Computed values

## reaction Ru(chd)(CO)3* + O* → Ru(cyclo[CH2CHCHCHCHCH])(CO)3* + OH* on Ru(10-15) precovered with 5.9 O per nm², 1.69 nm² cell, chd: 1,3-cyclohexadiene
RPBE//rev-vdW-DF2 results
remark: the layer rearranges into a higher form than its reference, and a lower one may exist; the search may have missed a lower arrangement of the layer; it binds differently on the clean surface; the clean surface's cell may differ in width
energy of the transition state less that on the clean surface, both relative to the gas: 2.52 eV